Computed values

Task: estimate the r2SCAN result for Mg at the Σ11 (332)[1-10] symmetric tilt grain boundary in fcc Cu (most stable site, one solute atom per 1.20 nm²).
Answer: r_min(Mg–Cu) measured from the solute 2.57 angstrom, Q_Bader(Mg solute) 1.58 e and volume of the Voronoi polyhedron around the Mg solute 13.9 Å3